Simulation summary

Formula  Space group  Method  Remark  Total magnetic moment per atom [Bohr magnetons per atom]
V3NbLi2O8  #212  r2SCAN+U  the magnetic order is undecided  0.4
Ba2RaBr6  #139  r2SCAN+rVV10  -  0.0
CdMg3CaTe5  #1  HSEsol  -  0.0
Ni2Li3O2F3  #139  B3LYP  -  0.0
MoNaO3  #62  r2SCAN  -  0.0
TiZrSi  #129  r2SCAN  the magnetic order is undecided  0.2
Cs2NiSnCl6  P-6m2  r2SCAN+rVV10  -  0.0
barium gallate  #46  r2SCAN+U  -  0.0
Bi3PbK2  #166  r2SCAN  -  0.0
HfLu2N3Br  #166  r2SCAN+rVV10  -  0.0
PdFeLiF6  #163  r2SCAN  -  0.3
Fe2VAl  P4/mmm  r2SCAN  -  0.0